Simulation summary

Q: What does LAK ΔSCF on r2SCAN geometries give for an O atom (neighbours Ga at 1.78 Å (which has 4 O), Zn at 1.93 Å (5 O), In at 2.16 Å (5 O); 2.53 Å from the defect) at interstitial H (charge -1; as H on metal; nearest metals Zn at 1.7 Å, In at 1.8 Å, Ga at 3.0 Å, Zn at 3.0 Å and Ga at 3.5 Å) in InGaZnO4 quenched into the amorphous state at 270 K ps⁻¹ (remark: not checked against measurements; a learned potential made the glass; usually not the lowest form at this charge; without the cell's charged background, about 0.2 eV higher per unit of positive charge)?
A: The core-level O 1s binding-energy shift (relative to its element's mean in the defect-free film) is -0.24 eV.

Q: What does HSE06 ΔSCF on r2SCAN geometries give for an O atom (neighbours Ga at 1.81 Å (which has 4 O), In at 2.06 Å (6 O), In at 2.30 Å (6 O); 2.9 Å from the defect) at an O vacancy (charge 0; the missing O was bonded to 1 In and 2 Ga; nearest metals Ga at 1.6 Å, In at 2.2 Å, Ga at 3.1 Å, Ga at 3.7 Å and In at 3.8 Å) in amorphous oxide of In and Ga in the atomic ratio 1:1 (remark: not checked against measurements; a learned potential made the glass)?
A: The core-level O 1s binding-energy shift (relative to its element's mean in the defect-free film) is 0.08 eV.